Simulation summary

diamond cubic silicon, point defect Beᵢ, net spin 1 μB at charge +1 and 0 μB at charge 0, in a metastable form at charge 0; HISS; ΔQ in the one-dimensional configuration coordinate diagram (+1/0) 0.77 amu^½ Å; largest atomic displacement between the +1 and 0 charge states 0.04 angstrom
SiH2Cl2 adsorbed on hydroxylated rutile SnO2(110), with 4.7 terminal OH and 4.7 bridging OH per nm², coverage 0.78 per nm², intact; rev-vdW-DF2//r2SCAN+rVV10 (remark: not checked against measurements; depends on the slab's thickness); binding energy to the surface (negative if bound) -0.35 eV
palladium silicide (P6̄2m, #189), freestanding nanowire (growth direction [0001], diameter 0.56 nm), 6 atoms per repeat, as Pd4Si2, 300 K, current along the wire; r2SCAN (remark: not checked against measurements; partly reconstructed from the ideal cut); Sharvin conductance 4.22 G₀; ballistic conductance per unit cross-sectional area 1.35 ×10¹⁵ S/m²; per-area ballistic conductance ratio (G/A)/(G/A)_bulk 2.88; σ/σ_bulk (same constant τ) 4.20
hydroxylated anatase TiO₂(001) at a terminal OH coverage of 4.7 nm⁻², Ti atom (in C9H21O3Ti; bonded to 3 O, and to 2 O of the surface) of the adsorbed product of the step O-H* + Ti(OiPr)4 → O-Ti(OiPr)3* + iPrOH, coverage 0.78 per nm²; PBEsol ΔSCF on r2SCAN+rVV10 geometries (remark: not checked against measurements; the real surface's full reconstruction is left out; the product may have lower forms; less sure for a transition metal in a compound); core-level Ti 2p3/2 binding-energy shift (relative to Ti bonded to 4 O in gaseous Ti(OiPr)4) 0.18 eV
amorphous InZnO_x (In/Zn = 1/1), Zn atom (bonded to 4 O; 3.50 Å from the defect) at an O vacancy (charge 0; the missing O was bonded to 4 In; nearest metals In at 1.9 Å, In at 2.1 Å, In at 2.2 Å, In at 2.4 Å and Zn at 3.5 Å); r2SCAN (remark: not checked against measurements; a learned potential made the glass; it may ionize in a larger cell; with the core hole its sign may differ); Zn 1s binding energy shift without final-state effects, relative to the Zn average in the defect-free film 0.19 eV; defect-induced initial-state shift in the Zn 1s binding energy of the same atom 0.13 eV
amorphous 2:1:2 indium-gallium-zinc oxide, In atom (bonded to 6 O at 2.08 to 2.40 Å), defect-free, quenched sample 1; LAK on r2SCAN geometries (remark: such values missed their lab check, which had only other elements; a learned potential made the glass); nuclear quadrupole interaction constant C_Q(¹¹⁵In) 235 MHz
1T-hafnium disulfide (P3̄m1, #164), point defect Wᵢ; r2SCAN+rVV10 with HSE06 band edges (remark: a lower state may be missing; spin-orbit coupling matters here, and is left out; less sure for a partly filled d or f shell); (3+/2+) thermodynamic transition level above the valence band edge 0.81 eV; (3+/2+) thermodynamic transition level below the conduction band edge 1.05 eV
vacant O site near the interface of (001)-oriented monoclinic ZrO₂ on amorphous SiO₂, 0.6 Å into the amorphous SiO2 from interface 1, at a site bonded to 1 Si + 1 Zr; r2SCAN (remark: one site in one model; the same calculation in HSE06 missed its lab check); Fermi level above the monoclinic ZrO₂ VBM at which charge states +2 and 0 have equal formation energy 3.45 eV
interstitial H near the interface of amorphous ZrO2 on amorphous Al2O3, 2.2 Å into the amorphous Al2O3 from interface 1, bonded to 1 O at charge +1, bonded to 1 Al at charge -1; TASK (remark: one site in one model; a metastable level in HSE06; the H stays a proton, with its electrons on the stack's own atoms; the same calculation in HSE06 missed its lab check); (+1/0) charge transition level above the a-ZrO₂ VBM 4.38 eV; (0/-1) charge transition level above the a-ZrO₂ VBM 3.46 eV
amorphous In-Ga-Zn oxide (In:Ga:Zn = 1:2:1), O atom (neighbours Ga at 1.88 Å (which has 4 O), Zn at 1.92 Å (4 O), Zn at 1.95 Å (4 O)), defect-free, quenched sample 4, 1 eV broadening, energy scale calibrated to ZnO's measured peak; r2SCAN with a full core hole (remark: such values missed their lab check; a learned potential made the glass); O K-edge onset energy (σ = 0.25 Mb) 532.11 eV; E_centroid (O K-edge XAS, 528–548 eV) 538.77 eV; O K-edge XANES peak energy (peak 1 of 2) 533.7 eV; E_peak (O K-edge XAS, 2nd of 2 peaks) 539.8 eV
cyclo[CH₂CH₂CH₂CH₂CH₂CH₂]* → cyclo[CH₂CH₂CH₂CH₂CH₂CH]* + H* on Rh(211); optB88-vdW//rev-vdW-DF2 (remark: the same calculation in rev-vdW-DF2 missed its lab check); activation barrier relative to the adsorbed reactant 0.54 eV; apparent activation energy relative to the gas-phase reactant -0.36 eV
alpha-aluminum oxide, point defect Br_{O}, charge +1; PBEsol; on-site spring constant k_min of bromine in the most compliant direction 10.3 eV/Å²; intermediate principal on-site spring constant k_mid of bromine 24.6 eV/Å²; on-site force constant of Br along the stiffest direction 34.1 eV/Å²
BN (F-43m), Sb on B's site, charge +1, 1 unpaired electron, no free-carrier scattering, 1e20 defects/cm³, 300 K, relaxation-time approximation; PBEsol (partly with r2SCAN force constants) + T-matrix and Boltzmann transport (remark: the same calculation in r2SCAN missed its lab check on dopants that give free carriers; the defect's scattering is probably a little low; leaves out scattering by the defect's spin or reorientation; from a small supercell, whose images affect the defect strongly); frequency below which phonons contribute 50% of κL 12 THz; MFP below which phonons contribute 50% of the lattice thermal conductivity 72 nm
O vacancy plus added NH near the interface between amorphous HfO₂ and the amorphous In₂O₃ beneath it, 5.4 Å into the amorphous HfO2 from interface 1; r2SCAN (remark: one site in one model; a nearby site is lower; a lower state of another sort isn't counted; a lower structure may be missing; the passivant doesn't stay bonded at the defect; includes a wider rearrangement of the stack; not checked against measurements); E_pass (N₂ and H₂ molecular references, < 0 if exothermic) at EF = E_midgap of amorphous In₂O₃ 0.51 eV; reaction energy of defect + NH₃ → passivated defect + H₂ (negative if exothermic), Fermi level at mid-gap of amorphous In₂O₃ 1.50 eV
copper (Fm3̄m, #225), complex of two titanium atoms replacing two copper atoms, 108-site supercell, 2.71 Å apart, on lattice sites 2.53 Å apart, sharing 4 host neighbours, parallel moments; r2SCAN; μ(Ti) 0.42 Bohr magnetons
WF₆ + SiH₂Cl₂ → W(SiHCl₂)F₅ + HF silylation transition state in the gas phase, singlet path; ωB97X-D3(BJ); forming H–F bond length 1.19 angstrom; Mayer's bond order for the nascent hydrogen-fluorine bond 0.35
gas-phase dissociative ionization e⁻ + SiF3(OtBu) → SiF2(OtBu) + F⁺ + 2 e⁻; PBE0-D3(BJ)//ωB97X-D3(BJ) (remark: not checked against measurements); minimum energy thermochemically required for the reaction at 0 K 24.20 eV
Si₂N₂O (amorphous, surface groups per nm²: 1.7 NH₂, 3.4 OH, 3.4 NH), etch step (*NH)2(*O)SiF + H2O(g) → (*NH)(*O)SiF(OH) + *NH2 (H2O breaking the Si-N back bond), at the Si that starts bonded to F at 1.59, O at 1.64, N at 1.69 and N at 1.71 Å, whose 1.71 Å bond breaks, 1.18 nm² cell; r2SCAN+rVV10 (remark: its edge-sharing tetrahedra may be unusually reactive; one patch of a glass that a learned potential made; one site of one small amorphous model; the surface is metastable, as it has a lower form); ΔZPE_rxn (separated reactants → product) 0.11 eV
amorphous 2:1:1 indium-gallium-zinc oxide, O atom (neighbours Ga at 1.92 Å (which has 4 O), In at 2.11 Å (5 O), In at 2.25 Å (6 O), In at 2.45 Å (5 O)), defect-free, quenched sample 3; LAK ΔSCF on r2SCAN geometries (remark: not checked against measurements; a learned potential made the glass); O 1s core-level binding energy shift relative to the O average in the defect-free film 0.52 eV
H-loss channel forming AlH(NH₂)⁻ in DEA to gaseous AlH₂(NH₂); PBE0-D3(BJ)//ωB97X-D3(BJ) (remark: not checked against measurements); minimum energy thermochemically required for the reaction at 0 K 2.57 eV
β-Ga₂O₃:Ta (C2/m) with [Ta] = 3.2×10²¹ cm⁻³ (8.33% of the Ga sites), periodic array of neutral dopants, site beside 6 O, at the undoped r2SCAN lattice, no spin-orbit coupling; HSE06 on r2SCAN geometries (remark: not checked against measurements); theoretical undoped host band gap 4.151 eV
Ga-O bond cleavage by H₃PO₄ in aqueous solution in Ga(OH)₂(H₂O)-OSn(OH)₃ (a cluster model for In, Ga, Zn or Sn oxides such as IGZO or ITO), 3 further explicit waters, etchant at 1 mol/L, a path on which the metal first binds the new group; r2SCAN-D4/SMD//B3LYP-D4 (remark: this method missed its lab check; no saddle was found, so a constrained structure stands in for it; includes the metal's uptake of water; the metal may hold too few waters; forms with a further bridge, which can be much lower, were left out); ΔG(isolated reactants → transition state 2) for cleavage of the Ga–O bond at 25 °C -64.2 kJ mol⁻¹
vapor-phase oxidative addition (OA) step Co(CO)₃ + HCl → CoHCl(CO)₃; ωB97M-V//ωB97X-D3(BJ) (remark: this method missed its lab check on activation energies); Δ‡H at 298 K (doublet PES, referenced to separated reactants) -5.5 kJ mol⁻¹
P21/c monoclinic Hf₀.₅Zr₀.₅O₂ with cation-site La (12.5%) and anion-site F (6.25%), stress-free, one quasi-random Hf14Zr14La4O60F4 cell; HSE06 on r2SCAN+rVV10 geometries (remark: not checked against measurements); shift of the highest occupied level from its position in the polar Pca2_1 phase, using anion alignment -0.05 eV; E_CBM − E_CBM(polar Pca21 phase), aligned at the anions -0.04 eV